According to WC, ScInTe<sub>2</sub> (P-3m1) has a B<sub>0</sub> of 38 GPa.